| formula | space group | case | theory | remark | ionization potential [eV] | observed |
|---|---|---|---|---|---|---|
| silver chloride (AgCl) | P42/mnm | (110)-oriented surface, 22.5 Å slab | rVV10 | doubtful: the cells may differ in a second way, such as a distortion that only some of them made, so their differences needn't come from the stated change | 6.06 | AgCl (Fm-3m): ionisation energy 6 eV (photoemission threshold) |